Q: What does HSE06+D3(BJ) give for rhombohedral VS₂ (space group R3̄m, #166) (+0.8% biaxial strain in the (0001) plane)?
A: The calculated bandgap is 0.00 eV.